1. Zr4AuGa (P4/mcc): DFT (r2SCAN) electrons per atom (filled shells, Zr 4d) 3.1, band centre from the Fermi level (filled shells, Zr 4d) -1.19 eV, electrons per atom (filled shells, Au 5d) 9.4, band centre from the Fermi level (filled shells, Au 5d) -5.62 eV, electrons per atom (filled shells, Ga 4s) 1.1, band centre from the Fermi level (filled shells, Ga 4s) -6.43 eV
2. Nb6PtAu (Pm-3): DFT (r2SCAN) electrons per atom (filled shells, Nb 4d) 4.3, band centre from the Fermi level (filled shells, Nb 4d) -2.22 eV, electrons per atom (filled shells, Pt 5d) 8.7, band centre from the Fermi level (filled shells, Pt 5d) -4.40 eV, electrons per atom (filled shells, Au 5d) 9.4, band centre from the Fermi level (filled shells, Au 5d) -5.76 eV
3. CoAgSn4 (C2/c): DFT (r2SCAN) electrons per atom (filled shells, Co 3d) 8.0, band centre from the Fermi level (filled shells, Co 3d) -1.82 eV, electrons per atom (filled shells, Ag 4d) 9.8, band centre from the Fermi level (filled shells, Ag 4d) -5.17 eV, electrons per atom (filled shells, Sn 5s) 1.6, band centre from the Fermi level (filled shells, Sn 5s) -6.99 eV
4. KCuZrTe2Se (Cmcm): r2SCAN+rVV10 electrons per atom (filled shells, Te 5s) 1.8, band centre from the Fermi level (filled shells, Te 5s) -11.39 eV, electrons per atom (filled shells, Te 5p) 4.7, band centre from the Fermi level (filled shells, Te 5p) -2.88 eV, electrons per atom (filled shells, Se 4p) 4.8, band centre from the Fermi level (filled shells, Se 4p) -3.72 eV
5. GaMoF6 (R-3): r2SCAN+U electrons per atom (filled shells, Ga 4s) 0.4, band centre from the valence band top (filled shells, Ga 4s) -7.88 eV, electrons per atom (filled shells, Ga 4p) 0.5, band centre from the valence band top (filled shells, Ga 4p) -5.86 eV, electrons per atom (filled shells, Mo 4d) 3.8, band centre from the valence band top (filled shells, Mo 4d) -2.19 eV
6. Y6IrSb2 (P-62m): r2SCAN+rVV10 electrons per atom (filled shells, Sb 5p) 3.9, band centre from the Fermi level (filled shells, Sb 5p) -3.17 eV
7. LaHf2F11 (Ibam): DFT (r2SCAN) electrons per atom (filled shells, La 5d) 0.8, band centre from the valence band top (filled shells, La 5d) -2.22 eV, electrons per atom (filled shells, La 4f) 0.2, band centre from the valence band top (filled shells, La 4f) -1.45 eV, electrons per atom (filled shells, Hf 5d) 1.4, band centre from the valence band top (filled shells, Hf 5d) -2.77 eV
8. ZnFe2V3O11 (P-1): r2SCAN+U electrons per atom (filled shells, O 2p) 4.9, band centre from the valence band top (filled shells, O 2p) -4.17 eV
9. Rb5UO6 (C2/m): DFT (r2SCAN) electrons per atom (filled shells, Rb 4p) 5.9, band centre from the valence band top (filled shells, Rb 4p) -10.01 eV, electrons per atom (filled shells, U 6d) 1.8, band centre from the valence band top (filled shells, U 6d) -2.55 eV, electrons per atom (filled shells, U 5f) 2.5, band centre from the valence band top (filled shells, U 5f) -1.53 eV
10. SmB2C2 (P4/mbm): DFT (r2SCAN) electrons per atom (filled shells, Sm 5d) 1.8, band centre from the Fermi level (filled shells, Sm 5d) -4.35 eV, electrons per atom (filled shells, B 2p) 2.2, electrons per atom (filled shells, C 2p) 3.4, band centre from the Fermi level (filled shells, C 2p) -5.33 eV
11. HoNiSn2 (Pnma): DFT (r2SCAN) electrons per atom (filled shells, Sn 5p) 2.8, band centre from the Fermi level (filled shells, Sn 5p) -2.97 eV
12. Sr2Mg4Sn3Bi (P-4m2): DFT (r2SCAN) electrons per atom (filled shells, Bi 6p) 4.2, band centre from the Fermi level (filled shells, Bi 6p) -3.04 eV
13. YPdSn2 (P4/nmm): DFT (r2SCAN) electrons per atom (filled shells, Y 4d) 2.0, band centre from the Fermi level (filled shells, Y 4d) -2.63 eV, electrons per atom (filled shells, Pd 4d) 9.3, band centre from the Fermi level (filled shells, Pd 4d) -3.70 eV, electrons per atom (filled shells, Sn 5s) 1.4, band centre from the Fermi level (filled shells, Sn 5s) -7.65 eV
14. C10H15N3O4 (Pc): r2SCAN+rVV10 electrons per atom (filled shells, C 2p) 2.7, band centre from the valence band top (filled shells, C 2p) -5.43 eV, electrons per atom (filled shells, H 1s) 0.6, band centre from the valence band top (filled shells, H 1s) -6.21 eV, electrons per atom (filled shells, O 2p) 4.6, band centre from the valence band top (filled shells, O 2p) -3.57 eV
15. Tl2BaThSe4 (P2/m): r2SCAN+rVV10 electrons per atom (filled shells, Th 5f) 0.6, band centre from the valence band top (filled shells, Th 5f) -1.66 eV, electrons per atom (filled shells, Se 4p) 4.7, band centre from the valence band top (filled shells, Se 4p) -2.15 eV
16. Zn7GaAl4 (P-3m1): DFT (r2SCAN) electrons per atom (filled shells, Zn 3d) 10, band centre from the Fermi level (filled shells, Zn 3d) -7.95 eV, electrons per atom (filled shells, Ga 4s) 1.3, band centre from the Fermi level (filled shells, Ga 4s) -6.04 eV, electrons per atom (filled shells, Ga 4p) 2.5, band centre from the Fermi level (filled shells, Ga 4p) -4.56 eV
17. Cs2KSb2Cl9 (P-3m1): r2SCAN+rVV10 electrons per atom (filled shells, Cs 5p) 6.0, band centre from the valence band top (filled shells, Cs 5p) -7.71 eV, electrons per atom (filled shells, K 3p) 6.0, band centre from the valence band top (filled shells, K 3p) -13.87 eV, electrons per atom (filled shells, Sb 5s) 1.9, band centre from the valence band top (filled shells, Sb 5s) -7.73 eV
18. Ba2SrPd2 (P4/mbm): DFT (r2SCAN) electrons per atom (filled shells, Ba 5p) 6.0, band centre from the Fermi level (filled shells, Ba 5p) -13.95 eV, electrons per atom (filled shells, Pd 4d) 9.7, band centre from the Fermi level (filled shells, Pd 4d) -2.46 eV
19. Tl3Cr2NpSe6 (C2/m): r2SCAN+rVV10 electrons per atom (filled shells, Np 5f) 4.2, band centre from the Fermi level (filled shells, Np 5f) -0.80 eV, electrons per atom (filled shells, Se 4p) 4.5, band centre from the Fermi level (filled shells, Se 4p) -3.16 eV
20. Hg3SnTe2F6 (P-3m1): r2SCAN+rVV10 electrons per atom (filled shells, Hg 5d) 9.9, band centre from the valence band top (filled shells, Hg 5d) -5.37 eV, electrons per atom (filled shells, Sn 5s) 0.5, band centre from the valence band top (filled shells, Sn 5s) -6.34 eV, electrons per atom (filled shells, Sn 5p) 0.7, band centre from the valence band top (filled shells, Sn 5p) -3.79 eV
21. AgSbH2F8 (P-1): r2SCAN+rVV10 electrons per atom (filled shells, Ag 4d) 10, band centre from the valence band top (filled shells, Ag 4d) -0.49 eV, electrons per atom (filled shells, Sb 5s) 0.6, band centre from the valence band top (filled shells, Sb 5s) -9.32 eV, electrons per atom (filled shells, Sb 5p) 0.8, band centre from the valence band top (filled shells, Sb 5p) -6.07 eV
22. SrAu2Zn2 (I4/mmm): DFT (r2SCAN) electrons per atom (filled shells, Au 5d) 9.8, band centre from the Fermi level (filled shells, Au 5d) -4.87 eV, electrons per atom (filled shells, Zn 3d) 10, band centre from the Fermi level (filled shells, Zn 3d) -7.52 eV
23. Y8ZnGe3Te4 (R-3m): r2SCAN+rVV10 electrons per atom (filled shells, Y 4d) 2.1, band centre from the Fermi level (filled shells, Y 4d) -2.40 eV, electrons per atom (filled shells, Zn 3d) 9.9, band centre from the Fermi level (filled shells, Zn 3d) -7.30 eV, electrons per atom (filled shells, Ge 4s) 1.4, band centre from the Fermi level (filled shells, Ge 4s) -8.01 eV
24. Hf5SnSb2 (I4/mcm): DFT (r2SCAN) electrons per atom (filled shells, Hf 5d) 3.2, band centre from the Fermi level (filled shells, Hf 5d) -2.14 eV, electrons per atom (filled shells, Sn 5s) 1.2, band centre from the Fermi level (filled shells, Sn 5s) -8.74 eV, electrons per atom (filled shells, Sn 5p) 3.0, band centre from the Fermi level (filled shells, Sn 5p) -3.82 eV